Formula & System & Functional & Remark & C_Q (e²qQ/h) of ¹⁷O [MHz] \\
\hline
amorphous InGaZnO$_4$ cooled from the melt at 270 K/ps & O atom (bonded to 1 In and 2 Ga at 1.89 to 2.14 Å), pristine structure from quench run 6 & r2SCAN with semicore states & such values missed their lab check; a learned potential made the glass & 5.36 \\